DFT results

- Ag3Au3In (Imm2): r2SCAN, from the Fermi surface average unscreened plasma frequency 7.36 eV